At the GGA-PBEsol level, CsBe$_4$As$_3$ in P4/mmm, no. 123 (+1.5% uniaxial strain along [001]) shows an average electron effective mass of 0.36 m₀.
According to r²SCAN, cadmium metavanadate in P-31m, no. 162 (remark: doubtful) has an average electron effective mass of 3.91 m₀.
According to rVV10, C4H8N3O4As in P1 (at 2 GPa) (remark: doubtful) has an average electron effective mass of 4.17 m₀.
According to GGA-PBEsol, GaBN2 in P3m1 (-1% biaxial strain in the (0001) plane) has an average electron effective mass of 0.39 m₀.
According to GGA-PBEsol, MgZn7S5Se3 in P3m1 has an average electron effective mass of 0.15 m₀.
At the rev-vdW-DF2 level, YOI in R-3m shows an average electron effective mass of 1.27 m₀.
According to TASK, CdGa$_2$GeAs$_4$ in I-42m, no. 121 has an average electron effective mass of 0.06 m₀.
According to GGA-PBEsol, Sc4In3N7 in I4/mmm (at 6 GPa) has an average electron effective mass of 0.27 m₀.
At the r2SCAN+rVV10 level, MnAt2 in C2/m shows an average electron effective mass of 0.73 m₀.
At the GGA-PBEsol level, AuRhO$_2$ in R-3m, no. 166 (+3.6% shear strain between [1-100] and [0001]) (remark: doubtful: the gap is so narrow that the bands may be inverted) shows an average electron effective mass of 0.51 m₀.
At the r²SCAN level, PbMg$_2$As$_2$O$_8$ in R-3, no. 148 shows an average electron effective mass of 0.66 m₀.
At the r²SCAN level, C18H16Cl2N4Pd in P-1 (at 0.5 GPa) (remark: doubtful) shows an average electron effective mass of 8.66 m₀.